Calculated properties

clean In0.5Ga0.5P(110), reaction PH3(g) → PH2* + H* (dissociative adsorption; PH2 goes to the Ga atom and H to the P atom) at two bonded surface atoms (bare Ga and bare P), 1.36 nm² cell
functional: HSE06-D3(BJ)//r2SCAN+rVV10
remark: r2SCAN+rVV10 missed its lab check on barriers; one random arrangement of the alloy
activation barrier (from the adsorbed state): 1.25 eV
transition-state energy (relative to the separated reactants): 0.31 eV
reverse barrier: 1.26 eV

the aqueous equilibrium [In(H2O)6]³⁺ + H2PO2⁻ ⇌ [In(H2PO2)(H2O)5]²⁺ + H2O, ligand, in any protonation state: hypophosphite
functional: ωB97M-V/SMD//B3LYP-D4 with no outer waters
remark: this method missed its lab check; the method's mean absolute error on like measurements is 8.1 log units
log10 of the binding constant at 25 °C: 11.3
standard Gibbs energy of reaction at 25 °C: -64.4 kJ/mol

polar orthorhombic (Pca21) ZrO₂ with La on 6.25% of the cation sites and compensating vacancies on 1.56% of the O sites, (001) film, biaxial strain ε = -3%, one quasi-random cation arrangement in a Zr₃₀La₂O₆₃ cell
functional: LDA
remark: not checked against measurements
lattice constant a: 5.082 Å
lattice constant b: 4.890 Å
lattice constant c: 5.196 Å

clean amorphous InGaZnO₄ surface, surface O atom (bonded to Ga and In, and to In of the adsorbate; 0.2 Å below the adsorbate-free surface's top heavy atom) beside intact adsorbed InCl3, θ = 0.86 nm⁻²
functional: HSE06 ΔSCF on r2SCAN+rVV10 geometries
remark: its lab check passed, but had no case like this; one small patch, and a learned potential made the glass
core-level O 1s binding energy (from the vacuum level of the adsorbate-free surface, calibrated to one measured line): 536.25 eV
core-level O 1s binding-energy shift (relative to the substrate's own line): 0.21 eV